Simulation summary

When triclinic PdTeICl (P-1, #2) is calculated with rev-vdW-DF2, the atomic volume is 26.6 Å³/atom.